Task: estimate the PBE0-D3(BJ) on r2SCAN+rVV10 geometries result for the reaction Si-H + NH3 → Si-NH2 + H2 of one molecule with one Si-H bond in hydrogenated amorphous silicon nitride (a-SiN:H, 20 at.% H, Si₄₄N₆₂H₂₆ supercell) (one site selected for low final-state energy, d(Si–H) = 1.49 Å, attacked Si with 1 H and 3 N neighbors, leaving H with 1 Si) (remark: barely checked against measurements; the glass is a bond-switching model; probably about 0.2 eV too low, to judge by coupled cluster on molecules).
Answer: transition-state energy relative to the gas-phase molecule and pristine glass 1.95 eV and reaction barrier measured from the molecule's most stable state beside the bond 2.65 eV